Computed values

## Pd2PtTeS5 (Cm)
rVV10 results
energy of formation: -0.3 eV/atom

## Mo2NiRh (Pmm2)
DFT-r2SCAN results
energy of formation: -0.1 eV/atom

## SrZrCo2 (P4/mmm)
DFT-PBEsol results
energy of formation: 0.1 eV/atom

## HfTiMoCu (P4mm)
TM results
energy of formation: -0.1 eV/atom

## LaGa2Cu3O6 (C2/m)
vdW-DF-cx results
energy of formation: -1.6 eV/atom

## CuZn2Al (I-4m2)
PET-OMat-S (machine-learned potential) results
energy of formation: 0.0 eV/atom

## AgAu2TeSe3Cl (Cm)
DFT-r2SCAN results
energy of formation: -0.1 eV/atom

## CaPdO3 (P63mc)
SevenNet-0 (machine-learned potential) results
energy of formation: -1.3 eV/atom

## LiSnAs (P63mc)
PET-OMAD-S (machine-learned potential) results
remark: doubtful: it relaxed to a cell whose proportions differ from the given one's by over 8%
energy of formation: -0.2 eV/atom

## InSb3SeTe5 (R3m)
rev-vdW-DF2 results
remark: doubtful: it includes the strain energy of another functional's geometry
energy of formation: -0.2 eV/atom

## TlSeO3F (P21/m)
r2SCAN+D3(BJ)-ATM results
energy of formation: -1.1 eV/atom

## CsNbS3 (Amm2)
RPA@r2SCAN results
remark: doubtful: it includes the strain energy of another functional's geometry
energy of formation: -1.2 eV/atom